{"compound": "lanthanum fluoride selenide", "space_group": "Pnma", "method": "r2SCAN+rVV10", "bulk modulus [GPa]": 63}
{"compound": "Pd4Pt15Ag", "space_group": "P4/mmm", "method": "DFT-r2SCAN", "permittivity at 633 nm (ε1)": -25, "permittivity at 633 nm (ε2)": 22}